DFT results

Calculations on one impact of a neutral 15 eV He atom on W(100) without adsorbates (incident along the normal, on a line that passes 1.29 Å from W at the top and 1.64 Å from W at the top, slab at 0 K) with r2SCAN molecular dynamics (remark: not checked against measurements; one trajectory, not a mean) yield a number of target bonds broken and not re-formed of 0.00.